Within DFT (r2SCAN), the cubic Ti6AgAu(111) surface in Pm-3 is found to have an E_surf of 2.17 J/m2.
The (10-11) surface of ScMgTl in P63/mmc was studied in DFT (r2SCAN) (remark: perhaps lowered by a distortion), where its E_surf equals 1.10 J/m2.
Within DFT (r2SCAN), the (110) surface of YNi in Pm-3m (no spin) is found to have an E_surf of 1.18 J/m2.
Within DFT (r2SCAN), the orthorhombic LaMgAl(101) surface in Pnma is found to have an E_surf of 0.84 J/m2.
Within r²SCAN+rVV10, the triclinic Bi2OCl2F2(100) surface in P-1 is found to have an E_surf of 0.19 J/m2.